compound; symmetry; case; method; remark; surface formation energy [J/m2]; expt.
FeSi-type RuGe; -; (001)-oriented surface, 4.8 Å slab; SevenNet-0 (machine-learned potential); -; 1.01; -
NiCu₂; No. 71; (100)-oriented surface, 6.2 Å slab; DFT-PBE; doubtful: it includes the strain energy of another functional's geometry; 1.81; -
delafossite CuInO₂; -; (101̄0)-oriented surface, 3.9 Å slab; RPBE; doubtful: it includes the strain energy of another functional's geometry; 0.98; -
orthorhombic LiMgN; -; (001)-oriented surface, 10.0 Å slab; MACE-MPA-0 (machine-learned potential); -; 1.63; -
antifluorite Na2Se; Fm-3m; (110) surface, 19.3 Å film; MS2; doubtful: it includes the strain energy of another functional's geometry; 0.36; -
Co₃Fe; No. 221; (111)-oriented surface, 4.0 Å slab; DFT-PBEsol; -; 2.53; -
MoGeSi; No. 43; (010)-oriented surface, 8.8 Å slab; DFT-r2SCAN; -; 1.52; -
Pd₂Ni₃; No. 12; (001)-oriented surface, 10.9 Å slab; MEAM (force field); -; 1.71; -
Te₁₁Se; No. 5; (001)-oriented surface, 17.7 Å slab; DFT (LDA); doubtful: it includes the strain energy of another functional's geometry; 0.57; -
AuCuSn₂; No. 58; (010)-oriented surface, 7.3 Å slab; rev-vdW-DF2; doubtful: it includes the strain energy of another functional's geometry; 0.82; -
rock-salt NbC; Fm-3m; (001) surface, 4.5 Å film; DFT-r2SCAN; -; 1.65; NbC (Fm-3m): mean surface energy 2.35 J/m²
fcc La; Fm-3m; (001) surface, 5.1 Å film; DFT (LDA); doubtful: it includes the strain energy of another functional's geometry; 0.87; -